Computed values

Task: estimate the CCSD(T)//ωB97X-D3(BJ) result for electron-impact cracking of HfCl3(NH2) gas to HfCl3⁺ + NH2 + 2e⁻ (remark: not checked against measurements).
Answer: thermochemical threshold at 0 K 12.43 eV

Task: estimate the r²SCAN result for an In atom (bonded to 4 O; 3.07 Å from the defect) at interstitial H (charge +1; as a hydroxyl; nearest metals Ga at 2.5 Å, Ga at 2.6 Å, Zn at 2.6 Å, In at 2.7 Å and Ga at 2.9 Å) in amorphous InGaZnO4 of low density (5.24 g/cm³) (remark: such values missed their lab check, which had only other elements; a learned potential made the glass).
Answer: C_Q(¹¹⁵In) 285 MHz and asymmetry parameter of the nuclear quadrupole interaction 0.42

Q: What does r²SCAN on HSE06 geometries give for a N_O center in MgO (magnesia) (charge 0, spin 1/2, about D3d symmetry, nucleus: N with 6 Mg at 2.13 to 2.14 Å, part of the defect and with the most spin)?
A: The ¹⁴N NQCC is 6.71 MHz and the net unpaired spin inside the atomic Voronoi polyhedron is 0.767 electrons.

Task: estimate the transition-state theory on r²SCAN+rVV10 result for the reaction O-[C3H9Si]* + Ru(EtCp)2 → O-Ru(EtCp)* + [C3H9Si]EtCp (Ru(EtCp)2 = bis(ethylcyclopentadienyl)ruthenium) at a full inhibitor layer of (dimethylamino)trimethylsilane (bound by SiMe3(NMe2) + H* → SiC3H9* + C2H7N; 2.7 per nm²) on OH-terminated amorphous Al2O3 (7.2 OH nm⁻²) (10 Pa gas pressure, 1.11 nm² cell) (remark: not checked against measurements; a higher saddle may lie on the way; from a constrained structure, not a true saddle; one patch of a glass that a learned potential made; the slab has a lower form; with estimated vibrations).
Answer: log10 A (s⁻¹), reaction from the adsorbed state, 250 °C 11.9 and log k (base 10, k in s⁻¹) for the surface reaction from the adsorbed state at 250 °C -28.4

Q: What does r²SCAN give for a Mg_Dy center in cubic dysprosia (at the 8a Wyckoff position with 6 O nearest neighbours, average distance 2.28 Å)?
A: The number of unpaired electrons outside 4f shells in charge state +1 is 0.0, the number of unpaired electrons outside 4f shells in charge state 0 is 1 and the number of unpaired electrons outside 4f shells in charge state -1 is 0.0.

Q: What does dielectric-dependent r²SCAN hybrid on r²SCAN geometries give for the 30° partial dislocation of Shockley type in AlAs (aluminum arsenide) (space group No. 216) (Burgers vector 1/6⟨112⟩, line along ⟨110⟩, glide plane (111), core structure: glide set, with its core atoms paired along the line, dipole array with cores 19 Å apart) (remark: not checked against measurements)?
A: The average line energy of the Al- and As-terminated dislocation cores, sum of core, elastic strain and fault terms is 0.433 eV/Å.

Q: What does rev-vdW-DF2//r²SCAN+rVV10 give for a neutral Pb atom on Si's site in H/Si(001)-(2×1) surface subjected to −3.0% in-plane biaxial strain (2.22 nm² supercell) (remark: r2SCAN+rVV10 missed its lab check)?
A: The segregation energy from the ninth atomic layer to the top atomic layer (negative if favourable) is -0.32 eV, the segregation energy from the ninth atomic layer to the second atomic layer (negative if favourable) is -0.30 eV, the segregation energy from the ninth atomic layer to the third atomic layer (between the dimer rows) (negative if favourable) is -0.26 eV, the segregation energy from the ninth atomic layer to the third atomic layer (under a dimer row) (negative if favourable) is -0.04 eV, the segregation energy from the ninth atomic layer to the fourth atomic layer (between the dimer rows) (negative if favourable) is -0.24 eV and the segregation energy from the ninth atomic layer to the fourth atomic layer (under a dimer row) (negative if favourable) is 0.16 eV.

Task: estimate the r²SCAN on r²SCAN+rVV10 geometries result for 2H-MoS2:V (P63/mmc, [V] = 3.7×10²⁰ cm⁻³, 2% of Mo sites) (layered bulk crystal, periodic neutral dopants, pristine r2SCAN+rVV10 cell, no SOC) (remark: not checked against measurements).
Answer: doped-to-undoped band velocity ratio at the Fermi surface, corrected for supercell band folding 0.97, Bloch spectral weight of the unfolded band at the Fermi level E_F 87 %, V-derived fraction of the band at the Fermi level E_F 6.3 % and pre-doping band weight on the replaced atom at E_F 1.4 %

Q: What does r²SCAN+rVV10 give for B in place of Al paired with O in place of N at the 180° domain wall on (10-10) in wurtzite AlN (the zigzag inversion boundary IDB*, charge +1, defect at (0.333, 0.667, 0) and (-0.333, 0.333, 0) of the non-polar parent's cell, one defect per 93 Å² of wall, wall moving held flat) (remark: not checked against measurements; uncorrected for its images' field, which can attract the wall)?
A: The overall DW propagation barrier across the defect site (easier direction) is 3.501 eV and the maximum cumulative energy rise as the domain wall passes the defect, harder direction is 3.616 eV.

Q: What does detailed balance with unit sticking on r²SCAN+rVV10//rev-vdW-DF2 give for CpH adsorbed on Al/Co-terminated CoAl(110) (remark: the same calculation in rev-vdW-DF2 missed its lab check on binding energies; the slab's lower magnetic state isn't used)?
A: The log10 k_des(200 °C) in s⁻¹ is -6.6, the log10 k_des(300 °C) in s⁻¹ is -2.3 and the log10 k_des(400 °C) in s⁻¹ is 0.7.

Task: estimate the ωB97M-V//ωB97X-D3(BJ) result for Br loss from GeFBr⁺ to give GeF⁺ in the gas phase (remark: not checked against measurements).
Answer: energy change on dissociation at 0 K 0.59 eV

Task: estimate the LAK on r²SCAN geometries result for a Zn atom (bonded to 4 O; 3.18 Å from the defect) at interstitial H (charge +1; as a hydroxyl; nearest metals Zn at 2.2 Å, Zn at 2.4 Å, Zn at 2.5 Å, Ga at 2.5 Å and In at 2.7 Å) in amorphous phase of In-Ga-Zn-O with 1:1:2 cation stoichiometry (remark: such values missed their lab check; a learned potential made the glass).
Answer: zinc-67 quadrupolar coupling C_Q -29.0 MHz

Task: estimate the rev-vdW-DF2 result for the reaction cyclo[CCHCHCHCH]* → CHCHCHCHC* on Ru/Si-terminated CsCl-type RuSi(110) (remark: not checked against measurements; the surface itself rearranges).
Answer: energy change of the surface reaction, each species adsorbed on its own 0.21 eV

Task: estimate the rev-vdW-DF2//r²SCAN+rVV10 result for the reaction MoO2Cl2 → MoO2Cl* + Cl* at a full inhibitor layer of ethanethiol (bound by EtSH → C2H5S* + ½ H2; 5.9 per nm²), less one molecule per cell, on bare molybdenum(110) (1.54 nm² supercell) (remark: not checked against measurements).
Answer: energy change of reaction from isolated reactants to adsorbed products -3.27 eV

Q: What does r²SCAN+rVV10//rev-vdW-DF2 give for SiF2 adsorbed on Si-terminated tetragonal WSi2(112) (remark: the same calculation in rev-vdW-DF2 missed its lab check)?
A: The adsorbate binding energy (negative = attractive) is -2.33 eV and the reaction energy to form it from the gases HF, SiH4 and H2 is -3.19 eV.

Task: estimate the RPBE//rev-vdW-DF2 result for SiH2N(CH3)2* dissociation to N(CH3)2* + SiH2* on Si-terminated TiSi2 (C54) (111) (remark: not checked against measurements).
Answer: energy change of the surface reaction, each species adsorbed on its own 0.37 eV

Task: estimate the PBEsol on r²SCAN+rVV10 geometries result for rock-salt BeO (stress-free, space group Fm-3m, pseudocubic axes a ≤ b ≤ c) (remark: this method missed its lab check; the rock-salt cell is probably only metastable; the structure is a saddle, not a minimum).
Answer: electronic contribution to the permittivity along a 3.71, electronic dielectric constant ε_∞ along b 3.71 and cc component of the high-frequency dielectric tensor ε_∞ 3.71

Task: estimate the PBEsol ΔSCF on r²SCAN+rVV10 geometries result for a C atom (in C7H12HfNS; bonded to H, 2 C and Hf; one of 5 alike) of the adsorbed product of the step O-Hf(C5H5)(NMe2)2* + H2S → O-Hf(C5H5)(NMe2)(SH)* + HNMe2 (earlier: HfCp(NMe2)3 binds at O-H and loses NMe2 as HNMe2) on α-cristobalite SiO2(101) with 4.9 Q³ silanols/nm² (coverage 0.61 × 10¹⁴ cm⁻²) (remark: its lab check passed, but had no case like this; the product may have lower forms).
Answer: C 1s core-electron binding energy (CEBE) from the adsorbate-free substrate's vacuum level on a scale anchored to one measured line 290.39 eV

Q: What does GGA-PBEsol give for a 4-atom Cu cluster on Si(111), with one CH3 on each top Si atom (lowest form found, unreacted with the surface) (remark: the same calculation in r2SCAN+rVV10 missed its lab check; an atom lies within the surface; may include a change of the surface itself; includes the cost of raising sunken adatoms to the surface)?
A: The reaction energy for cluster(N) → cluster(N−1) + isolated adatom, all adsorbed is 0.29 eV.

Q: What does ωB97M(2)//PBE0-D3(BJ) give for the gas-phase reaction [GaCl2(NEtMe)]2 → 2 GaCl2(NEtMe) (remark: not checked against measurements)?
A: The heat of dissociation at 298 K is 247.5 kJ mol⁻¹.

Task: estimate the HSE result for an Au_Si center in sinoite (disilicon dinitride oxide).
Answer: zero-phonon transition energy for electron capture by the q = -1 defect 3.36 eV, Franck-Condon shift d_FC for capture of an electron by a center of charge -1 0.74 eV, ⟨ħω⟩ (e⁻ capture, initial q = -1) 97 meV, Huang–Rhys factor S (lower bound, electron capture, q = -1) 7.7, classical CC-diagram barrier to nonradiative electron trapping by a defect of charge -1 2.31 eV and vertical emission energy for radiative electron capture by the -1 state 2.62 eV

Q: What does harmonic transition-state theory on rev-vdW-DF2 give for acac_ad + CH3OH_ad → Hacac_ad + CH3O_ad on the (10-15) surface of Ru (Hacac: acetylacetone (enol), acac: acetylacetonate) (remark: this method missed its lab check on barriers)?
A: The log10 of the reverse reaction rate per site in s⁻¹ at unit coverages and 300 °C is 8.9.

Task: estimate the r²SCAN+rVV10 result for the removal of one surface atom as SiH(g) on 2×1 dimer-reconstructed (100) face of Si0.5Ge0.5, with one H bonded to each dimer atom, once it has adsorbed 6.5 × 10¹⁴ O cm⁻² (1.23 nm² surface cell) (remark: not checked against measurements; a rebuilt layer, which a real surface needn't reach; an upper bound; one random arrangement of the alloy).
Answer: energy cost of removal at the easiest site found, with any ligands abstracted from the surface 6.69 eV

Task: estimate the HSE result for a Mo_Zr center in monoclinic zirconium dioxide (space group No. 14) (net spin moment: 1 μB for charge +1, 2 μB for charge 0) (remark: the host also self-traps holes; such energies were too low in their lab check).
Answer: vertical luminescence energy for valence-band hole capture, initial defect charge 0 1.69 eV and vertical excitation energy from the VBM to the defect level, initial charge state +1 3.74 eV

Task: estimate the PBE0-D3(BJ)//ωB97X-D3(BJ) result for the gas-phase dissociative ionization e⁻ + VCl3(NHMe) → VCl3 + NHMe⁺ (rearranged) + 2 e⁻ (remark: not checked against measurements).
Answer: thermochemical threshold at 0 K 8.87 eV

Task: estimate the one-shot HSE06 on r²SCAN+rVV10 orbitals and geometries result for a free-standing (011) film of 8 cation layers cut from polar orthorhombic (Pca21) Hf0.5Zr0.5O2 (polar axis c, Hf and Zr in alternate planes, with 2 × (F⁻ added on the positive face and O replaced by F on the negative face) per 37 Å² cell, faces named by its polarization as cut) (remark: not checked against measurements).
Answer: E(parent bulk) − E(monoclinic P21/c bulk) 66.1 meV per cation

Q: What does r²SCAN+rVV10 give for a free-standing (001) slab of polar orthorhombic (Pca21) HfO2 with 2 cation layers (bulk polarization along c, both surfaces with 2 H2O adsorbed apiece per 26 Å² cell, surface polarity assigned as cleaved) (remark: not checked against measurements; the film left that phase as it relaxed, and what it became depends on the search; sensitive to the arrangement of H; the k-mesh can miss a band edge)?
A: The ionization energy (IE) of the surface toward which the polarization points is 5.04 eV, the IP on the negative side of the polarization is 5.04 eV, the E_ea (positively polarised face) is 0.67 eV, the electron affinity (EA) on the face with negative polarisation charge is 0.67 eV and the calculated band gap E_g (counting any surface states) is 4.37 eV.

Task: estimate the RPBE on r²SCAN geometries result for the (111) γ-surface point halfway along 1/6[11-2] in a random fcc Al0.917Si0.083 alloy (no solute redistribution) (remark: not checked against measurements).
Answer: gamma-surface energy (GSFE) 120 mJ/m²

Task: estimate the transition-state theory on HSE06-D3(BJ)//r²SCAN+rVV10 result for the reaction SiH4(g) → SiH3* + H* (dissociative adsorption) at the two atoms of one dimer (bare Si and bare Si) on clean Si(001)-(2×1) with one P substituted at the closest like top-layer site that is not bonded to the reaction site (2.36 nm² surface cell) (remark: r2SCAN+rVV10 missed its lab check on barriers).
Answer: log₁₀ of the first-order rate constant for reaction from the adsorbed state, in s⁻¹, at 800 °C 10.9 and log₁₀ of the first-order rate constant for reaction from the adsorbed state, in s⁻¹, at 1000 °C 11.1

Task: estimate the r²SCAN+rVV10 result for monolayer GeSe (SnS type) (at +4% biaxial strain, uniform polarization reversal at fixed lattice, s is the path length over all atoms) (remark: not checked against measurements).
Answer: metal off-centering along the armchair direction at s = 0.21 Å 0.61 Å, metal off-centering along the armchair direction at s = 0.5 Å 0.44 Å, metal off-centering along the armchair direction at s = 0.74 Å 0.26 Å, metal off-centering along the armchair direction at s = 1.09 Å 0.07 Å and metal off-centering along the armchair direction at s = 1.4 Å 0.00 Å

Task: estimate the scalar-relativistic LDA result for an isolated neutral Ti–Cd atom pair (spin treatment: unrestricted, state: lowest found) (remark: unlike r2SCAN's).
Answer: net number of unpaired spins at a separation of 0.6 Å 2

Q: What does HISS give for hydrogen interstitial defect in a-In-Ga-O, In/Ga = 1/1 (site average) (remark: a learned potential made the glass; leaves out levels buried in the valence band, so may be too shallow)?
A: The position of the filled H Kohn–Sham state relative to the CBM at charge -1 is -3.00 eV.